{"compound": "monoclinic zirconium dioxide", "system": "(H_i + C_O) complex, charge 0, spin 1/2, on the O site with 3 Zr at a mean 2.09 Å, about C1 symmetry, nucleus: Zr with 6 O at 2.04 to 2.29 Å and 1 C at 2.33 Å, 2.33 Å from the atom with the most spin", "method": "PBEsol on HSE06 geometries", "remark": "this charge is never the stable one; the isotropic part is numerically unsure by about 3 MHz; the isotropic part lacks core polarization", "a_iso(⁹¹Zr) [MHz]": -34.2}